Ag2SrTe2 (010) (space group #15), d_slab = 8.8 Å; HSE; electron affinity: 2.39 eV
NbMo2Se4Te2, sheet; r²SCAN+SOC; mean density of states in a window of roughly ±0.4 eV centred on E_F: 0.472 states/eV per atom